Calculated properties

## Cu2Zn0.875Mg0.125SiS4 (#31), random-alloy phase
HSE06 results
computed energy band gap: 2.69 eV

## Ba2YMoO6 (P-1), neutral O vacancy, site 2i at 0.24 0.72 1.0, O-rich
r2SCAN+U results
change in net magnetic moment: 2 Bohr magnetons

## AlCdSbTe (#160), Si incorporated on the Al sublattice (SiAl), in the growth that favours it most
r2SCAN+rVV10 with HSE06 band edges results
energy of formation for net charge +1 with the electron chemical potential at the VBM: 0.17 eV
energy of formation for net charge 0 with the electron chemical potential at the VBM: 1.64 eV
energy of formation for net charge -1 with the electron chemical potential at the VBM: 3.15 eV
energy of formation for net charge -2 with the electron chemical potential at the VBM: 5.51 eV

## 4H-SiC (P63mc), Ba on C's site, site 2b at 1/3 2/3 0.44
HSE06 results
remark: further charges may be stable
transition level ε(4+/3+) measured from the VBM: 0.59 eV
transition level ε(4+/3+) measured down from the CBM: 2.55 eV
transition level ε(2+/+) measured from the VBM: 1.86 eV
transition level ε(2+/+) measured down from the CBM: 1.29 eV
transition level ε(+/0) measured from the VBM: 2.03 eV
transition level ε(+/0) measured down from the CBM: 1.11 eV

## Ni2Sc3Si3 (#63), (010) surface plane, top layer 2 Sc, then 2 Si
r2SCAN results
surface formation energy: 1.31 J/m2

## ordered Ga0.875Al0.125P (#216), interstitial H (H(i)), in the growth that favours it most
r2SCAN with HSE06 band edges results
E_form (EF at midgap): 2.19 eV

## BiCrFO4 (#12), (110) surface plane, top layer a half-occupied layer of O, then a half-occupied layer of O and Cr, from the bulk band edges
r2SCAN results
conduction band minimum below the vacuum level: 6.08 eV

## Al2As4Ca3 (#15), (10-1) surface plane, top layer Al, then CaAs
r2SCAN results
tensile surface stress τ averaged over in-plane directions: 0.3 N/m